DFT results

At the DFT-HSE06 level, CsNbCl6 (space group R-3) (pressure: 2 GPa) (remark: doubtful: two programs disagree under PBEsol) shows a cell parameter a of 9.323 angstrom and a volume strain ε_V of -16.09 %.
At the DFT-r2SCAN level, AgHg2InS4 (space group I-42m) (+1% uniaxial strain along [001]) shows a cell parameter a of 5.885 angstrom, a lattice parameter c of 11.71 angstrom, a density of 6.158 g/cm^3, an average nearest-neighbour interatomic distance of 2.515 angstrom, a minimum first-shell distance around In of 2.485 angstrom and a longest In bond length in the first coordination shell of 2.485 angstrom.